First-principles data

vdW-DF-C09 gives CaTi2O4 in Cmcm a density of states within about 0.4 eV of the Fermi level of 0.420 states/eV per atom.
r2SCAN+D3(BJ) gives a S_Hf[0] center (next to 4 S and 2 Se) in Hf2VS3Se3 in P1 (36 atoms per supercell) a density of states within about 0.4 eV of the Fermi level of 0.250 states/eV per atom, a spin polarisation near the Fermi level of 72.73 %, a net spin moment of the cell of 4.029 μB and a largest spin moment on one atom of 1.427 μB.
DFT-PBEsol predicts that PdGa5 in I4/mcm (remark: doubtful) has a density of states within about 0.4 eV of the Fermi level of 0.246 states/eV per atom.
rMS-RPBEl gives Nb3WMo4 in P4/mmm a density of states within about 0.4 eV of the Fermi level of 0.571 states/eV per atom.
r2SCAN+D3(BJ)-ATM gives modified-fluorite ruthenia a density of states within about 0.4 eV of the Fermi level of 0.505 states/eV per atom.
HISS gives Ti4NbMo3C4 in R3m a density of states within about 0.4 eV of the Fermi level of 0.558 states/eV per atom.
DFT-PBEsol gives Sc2Pt4AlSi3 in P-4m2 a density of states within about 0.4 eV of the Fermi level of 0.517 states/eV per atom.
r2SCAN+SOC gives a Ga_Ti[0] center (next to 10 Ga and 2 Ti) in Ti3Ga5 in Pmmm (32 atoms per supercell) a density of states within about 0.4 eV of the Fermi level of 0.458 states/eV per atom.